Calculations on ScTaRu (#63) with r2SCAN yield a calculated electronic band gap Eg with SOC included of 0.00 eV.

Calculations on La6Ir3O (#36) with r2SCAN yield a calculated electronic band gap Eg with SOC included of 0.00 eV.

With r2SCAN, we obtain for americium(III) nitride (#225) a calculated electronic band gap Eg with SOC included of 0.00 eV.

With r2SCAN, we obtain for HfZr3S6 (#12) a calculated electronic band gap Eg with SOC included of 0.00 eV.

With r2SCAN, we obtain for Y3MgAu4 (R-3m) a calculated electronic band gap Eg with SOC included of 0.00 eV.

Calculations on BaNiIr2 (#160) with r2SCAN yield a calculated electronic band gap Eg with SOC included of 0.00 eV.

Calculations on Ba2Eu2BiSbO (#107) with r²SCAN+rVV10 yield a calculated electronic band gap Eg with SOC included of 0.00 eV.

With r2SCAN, we obtain for CoHf2N2 (I4/mmm) a calculated electronic band gap Eg with SOC included of 0.00 eV.

With HSE06, we obtain for Ta2PdSe2S4 (C2/m) a calculated electronic band gap Eg with SOC included of 0.00 eV.

Calculations on Sr7Sn3O2 (#65) with r2SCAN yield a calculated electronic band gap Eg with SOC included of 0.00 eV.

Calculations on Fe4Pd15Sn (#123) with r2SCAN yield a calculated electronic band gap Eg with SOC included of 0.00 eV.

Calculations on Nb2PtSe6 (C2/m) with HSE06 yield a calculated electronic band gap Eg with SOC included of 0.00 eV.

With HSE06, we obtain for Pd2IrTe2 (#72) a calculated electronic band gap Eg with SOC included of 0.00 eV.

Calculations on V5Pd4Pt (#123) with r2SCAN yield a calculated electronic band gap Eg with SOC included of 0.00 eV.

With r2SCAN, we obtain for Mn2NiPtN (P4/mmm) a calculated electronic band gap Eg with SOC included of 0.00 eV.

Calculations on Sc3Hf2Zr3 (#71) with r2SCAN yield a calculated electronic band gap Eg with SOC included of 0.00 eV.